{"compound": "cubic TiCoBi", "space_group": "F-43m, no. 216", "method": "PET-OMat-S (machine-learned potential)", "lowest zone-centre optic mode frequency (negative when imaginary) [1/cm]": 200.9}
{"compound": "Sc3BAl2N6", "space_group": "Amm2", "method": "r2SCAN meta-GGA", "hole conductivity effective mass (directional harmonic mean) [m_0]": 0.409}
{"compound": "tetragonal Na5NiSO2", "space_group": "P4/mmm, no. 123", "system": "+1% (100) biaxial strain", "method": "DFT (PBE)", "electronic density of states near the Fermi level (within about 0.2 eV) [states/eV per atom]": 0.612, "spin polarization P close to the Fermi level [%]": -100, "highest spin moment of any atom [Bohr magnetons]": 0.760}
{"compound": "hexagonal NaNbS2", "space_group": "P6_3/mmc, no. 194", "method": "PET-OMat-S (machine-learned potential)", "Hill shear modulus [GPa]": 44.74, "polycrystalline Young's modulus (Hill) [GPa]": 112.8, "single-crystal elastic constant C11 [GPa]": 148.6, "single-crystal elastic constant C12 [GPa]": 59.84, "single-crystal elastic constant C13 [GPa]": 38.01, "single-crystal elastic constant C33 [GPa]": 140.0}